Simulation summary

When a (110)-oriented cubic Zn₄B₆O₁₂Se surface (No. 217) is calculated with r²SCAN+rVV10 (remark: a learned potential puts a cut that couldn't be used 0.18 J/m² lower), the semi-local DFT electron affinity (EA) is 2.71 eV and the ionisation energy I at the semilocal level is 7.81 eV.
When a (0001)-oriented ilmenite sodium antimonate surface is calculated with HSE06, as a correction to r²SCAN, the electron affinity χ calculated with HSE06 is 1.78 eV and the HSE06 ionization potential of the most stable surface is 6.54 eV.
We ran r²SCAN+rVV10 on cubic SrCu (No. 221) and found that its volume is 26 Å³/atom.
When Ca3IrZn2 (Pnma) is calculated with GGA-PBEsol, the incompressibility is 40 GPa.
When rhombohedral Ta₂W₅ (No. 166) is calculated with r²SCAN, the D_calc is 18.53 g/cm³, the energy relative to competing phases is 3 meV/atom, the atomization energy per atom is 8.07 eV atom⁻¹ and the DOS at the Fermi level is 0.35 per eV per atom.
When triclinic strontium metasilicate (No. 2) is calculated with r²SCAN, the D_calc is 3.84 g/cm³, the energy relative to competing phases is 16 meV/atom and the atomization energy per atom is 6.25 eV atom⁻¹. In the lab, SrSiO3 (hexagonal SrSiO3) shows a density of 3.65 g/cm³ (single crystal).
When Sr2MnSi2O7 (P-421m) is calculated with HSE, the calculated energy gap is 4.3 eV.
When a (111̄)-oriented monoclinic Ca₅Si₂N₆ surface (No. 15) is calculated with r²SCAN+rVV10 (remark: about 0.5 eV more on a face of like energy), the semi-local DFT electron affinity (EA) is -0.01 eV and the ionisation energy I at the semilocal level is 2.65 eV.
We ran r²SCAN+rVV10 on Zr3BeP2 (Pnma) and found that its D_calc is 5.96 g/cm³, its energy relative to competing phases is 17 meV/atom, its atomization energy per atom is 6.03 eV atom⁻¹ and its DOS at the Fermi level is 0.30 per eV per atom.
When tetragonal TaRu₃Si₂ (No. 123) is calculated with r²SCAN, the volume is 13 Å³/atom.
We ran r²SCAN+rVV10 on monoclinic AgAuTeSe₃ (No. 11) and found that its incompressibility is 34 GPa.
We ran r²SCAN+rVV10 on cubic ordered Mg₀.₇₅Cd₀.₂₅Te (No. 215) and found that its shear modulus is 13 GPa and its Young's modulus E is 36 GPa.
When monoclinic Pd₇In₅ (No. 12) is calculated with r²SCAN, the formation energy per atom is -0.5 eV atom⁻¹.
When Ag2MgGeTe4 (I-4) is calculated with a search for surface states (r²SCAN) (remark: may differ on a face or cut of like energy; a learned potential puts a cut that couldn't be used 0.06 J/m² lower), the calculated energy range of the band gap covered by surface states is 0.14 eV, the calculated extent of occupied surface states into the band gap is 0.14 eV and the calculated in-gap extent of unoccupied surface states below the bulk CBM is 0.00 eV.
When a (112̄0)-oriented hexagonal Sc₅Te₃ surface (No. 193) is calculated with r²SCAN, the surface energy γ is 0.7 J/m^2.
When monoclinic Pt₃Si is calculated with revTPSS, the D_calc is 17.53 g/cm³ and the DOS at the Fermi level is 0.17 per eV per atom. Experiment gives it a density of 17.56 g/cm³ (α, low-temperature, GePt3 type).